Computed values

crystal & symmetry & method & remark & formation enthalpy [eV per atom] \\
\hline
TaRh5 & Cmmm & MACE-MPA-0 (machine-learned potential) & - & -0.37 \\
Mn5In2Al & #139 & GGA-PBEsol & - & 0.14 \\
Pb2HgS2Br2 & #12 & LDA & doubtful: it includes the strain energy of another functional's geometry & -0.71 \\
Sc2NiSi4 & #72 & GGA-PBEsol & - & -0.52 \\
MgCd3S2Se2 & R3m & LAK & doubtful: it includes the strain energy of another functional's geometry & -1.04 \\
NaLuTe2 & #194 & r²SCAN & - & -1.48 \\
MnPt3Ni4 & #123 & LDA & not the ground state; doubtful: the cell isn't fully relaxed & -0.02 \\
Ga2AlN2As & #186 & rSCAN & doubtful: it includes the strain energy of another functional's geometry & -0.30 \\
Mn3PO7 & #160 & TM & doubtful: it includes the strain energy of another functional's geometry & -1.82 \\
Ag2Cr2TiSe6 & P-31m & GGA-PBEsol & - & -0.51 \\
Ca3RuS6 & #167 & r2SCAN-L & doubtful: it includes the strain energy of another functional's geometry & -1.28 \\
Gd2CuPtAl8Ge4 & #12 & SevenNet-l3i5 (machine-learned potential) & - & -0.54 \\